DFT results

Crystal	Space group	Case	Method	Remark	Result
Si	Fd3̄m	ordered substitutional alloy with Mg occupying 1/16 of the Si sites, charge-neutral Si₁₅Mg cell with F4̄3m symmetry, under [111] uniaxial tensile stress, remaining stresses zero	r²SCAN	-	true tensile stress (at 1% tensile strain) 1.08 GPa; true tensile stress (at 2.5% tensile strain) 2.47 GPa; true tensile stress (at 5% tensile strain) 4.96 GPa; true tensile stress (at 7.5% tensile strain) 8.10 GPa; true tensile stress (at 10% tensile strain) 11.1 GPa; true tensile stress (at 12.5% tensile strain) 13.6 GPa
TiN	Fm-3m	in tension along [100], other stresses relaxed	r²SCAN	-	true tensile stress (at 1% tensile strain) 5.51 GPa; true tensile stress (at 2.5% tensile strain) 12.5 GPa; true tensile stress (at 5% tensile strain) 21.5 GPa; true tensile stress (at 7.5% tensile strain) 28.0 GPa
W	Im-3m	in uniaxial strain normal to (100), lateral lattice held	RPBE	past the first instability in r2SCAN	true tensile stress (at 36% tensile strain) 48.1 GPa
AlN	P63mc	ordered alloy with Ga on 1 of 6 Al sites, wurtzite structure, neutral Al5GaN6 cell of symmetry P31m, in tension along [0001], other stresses relaxed	GGA-PBEsol	-	true tensile stress (at 1% tensile strain) 3.34 GPa; true tensile stress (at 2.5% tensile strain) 8.43 GPa; true tensile stress (at 5% tensile strain) 16.9 GPa; true tensile stress (at 7.5% tensile strain) 24.9 GPa; true tensile stress (at 10% tensile strain) 31.8 GPa; true tensile stress (at 12.5% tensile strain) 37.0 GPa
tantalum nitride (TaN)	P6̄m2	structure type WC, [0001] tensile test at a constant 8 GPa confining pressure, otherwise relaxed, stress and strain zeroed after hydrostatic loading	RPBE	past the first instability in r2SCAN	true tensile stress (at 17.5% tensile strain) 91.9 GPa; true tensile stress (at 20% tensile strain) 99.1 GPa; true tensile stress (at 22.5% tensile strain) 105.1 GPa; true tensile stress (at 25% tensile strain) 109.8 GPa; true tensile stress (at 27.5% tensile strain) 113.4 GPa; true tensile stress (at 30% tensile strain) 115.3 GPa
indium phosphide (InP)	F4̄3m	uniaxial deformation normal to the (100) planes, Poisson effect suppressed	GGA-PBEsol	-	true tensile stress (at 36% tensile strain) 18.1 GPa; true tensile stress (at 39% tensile strain) 18.1 GPa; true tensile stress (at 42% tensile strain) 17.9 GPa; true tensile stress (at 45% tensile strain) 17.6 GPa